Formula & Symmetry & System & Method & Result \\
\hline
half-Heusler MnNiSb & F-43m & (100) surface plane, top layer a half-occupied layer of Ni, then MnSb & DFT-r2SCAN & outer atoms move out from slab middle (Ni) -0.27 Å \\
wolframite-type ScNbO$_{4}$ & P2/c & (010) surface plane, top layer 2 O, then Sc & DFT-r2SCAN & outer atoms move out from slab middle (O) 0.02 Å \\
Na$_{2}$Ir(OH)$_{6}$ & P-1 & (001) surface plane, top layer OH, then Na & r2SCAN+rVV10 & outer atoms move out from slab middle (O) -0.07 Å; outer atoms move out from slab middle (H) 0.40 Å \\
NiCoCr4S8 & F-43m & (310) surface, ending in half a plane of Cr2S4 over 2 S & DFT-r2SCAN & outer atoms move out from slab middle (S) 0.12 Å; outer atoms move out from slab middle (Cr) -0.59 Å \\